Sn₂Ge₂S₃Se₅ [Pm, #6]; r²SCAN+D3(BJ); computed electronic band gap: 0.55 eV
TaIrNiZn(100) surface [I-4m2, #119], 7.8 Å thick film; DFT-r2SCAN; average DOS within approximately ±0.2 eV of the Fermi level: 0.657 states/eV per atom
CuIrGeS₄ [Imma, #74]; DFT-HSE06; computed widest DOS gap near the Fermi level E_F: 1.371 eV; computed E_LUMO − E_HOMO: 1.371 eV
CaI2 [R-3m], sheet, 2 layers; r²SCAN+rVV10; electron affinity (EA): 2.77 eV
GaAl₄N₂As₃(11-20) surface [R3m, #160], 3.7 Å thick film; DFT-r2SCAN; mean nearest-neighbour distance: 2.113 Å; film thickness measured between the outermost atomic centers: 2.932 Å; min. internuclear distance: 1.797 Å
Pt8AgAu [P2/m]; HISS; computed electronic band gap: 0.00 eV
BaAgBiS₃(001) surface [P2₁/m, #11], 8.8 Å thick film; DFT-HSE06; computed electronic band gap: 2.58 eV
HfTaNbN3 [P3m1], neutral Nb vacancy (site 2 of 2), 48-atom cell; DFT-PBEsol; average DOS within approximately ±0.4 eV of the Fermi level: 0.303 states/eV per atom